Task: estimate the ωB97M-V//r2SCAN+rVV10 result for the reaction O-H* + HfI4 → O-HfI3* + HI at a full inhibitor layer of (dimethylamino)trimethylsilane (bound by SiMe3(NMe2) + H* → SiC3H9* + C2H7N; 2.8 per nm²), less one molecule per cell, on amorphous SiO2 with 4.1 OH per 100 Å² of surface (1.45 nm² surface unit cell) (remark: not checked against measurements; one patch of a glass that a learned potential made; the slab has a lower form).
Answer: TS energy relative to separated reactants -0.18 eV, reaction barrier from the adsorbed state 0.79 eV, increase in TS energy caused by the inhibitor, relative to the uninhibited surface, each at its best site 0.65 eV, final-state energy with products adsorbed, relative to reactants at infinite separation -0.67 eV and net reaction energy with reactants and products at infinite separation -0.25 eV